| crystal | symmetry | system | functional | remark | result |
|---|---|---|---|---|---|
| CaHgGe | P4/nmm, #129 | - | HSE06 hybrid DFT | - | N(E) within ~0.4 eV of EF 0.217 states/eV per atom |
| L12 Fe₃Ga | Pm3̄m, #221 | substitutional Mo on the Fe site (MoFe), 1 in 24 | HSE12 | - | N(E) within ~0.4 eV of EF 0.308 states/eV per atom; near-EF spin polarization -26.70 %; net spin magnetisation per cell 63.66 μ_B; largest on-site spin moment 3.064 μ_B |
| Mg₂Mo₃O₈ | P6₃mc, #186 | substitutional Cd on the Mg site (CdMg) (6-fold site), 1 in 4 | optB86b-vdW | doubtful: it includes the strain energy of another functional's geometry | energy of substitution 3.67 eV |
| Cd₂HgTe₃(110) slab | Cmc2₁, #36 | 13.8 Å film | r2SCAN meta-GGA | - | computed Eg^dir 1.396 eV |